Computed values

crystal & space group & case & functional & result \\
\hline
LiH$_2$I & P2$_1$/m & biaxial ε$_∥$ = +0.75%, (001) plane & revPBE0 & calculated band gap 6.7 eV \\
C$_6$H$_{11}$NO$_2$ & P$\bar{1}$ & +1.5% strain along the [010] axis, no transverse cell relaxation & r2SCAN+D3(BJ) & mean distance to the nearest neighbour 1.106 Å; shortest distance from O to its first shell of neighbours 1.256 Å; longest distance from O to its first shell of neighbours 1.266 Å \\